Computed values

When a freestanding (010)-oriented Hf$_{0.5}$Zr$_{0.5}$O$_{2}$ thin film 6 cation layers thick, cut from the ferroelectric orthorhombic Pca2_1 phase (c-axis polarization, plane-by-plane Hf/Zr alternation, top and bottom each with 1 × (2 Cl in place of one O) per 27 Å² cell) is calculated with PBEsol on r2SCAN+rVV10 geometries (remark: not checked against measurements), the surface energy σ (mean of both faces, relative to the crystal and free HCl and H2O at 0 K) is 0.96 J/m^2, the excess energy over the bulk monoclinic (P21/c) polymorph and free HCl and H$_{2}$O molecules at 0 K is 319.9 meV per cation, the total energy of the corresponding bulk phase relative to the bulk m-phase (P21/c) is 55.2 meV per cation, the oxygen-to-chlorine substitution energy of the bare film per O replaced by 2 Cl (reactant HCl, byproduct H$_{2}$O, negative if favorable) is -1.404 eV and the magnitude of the vacuum-level offset between the two faces is 0.00 eV.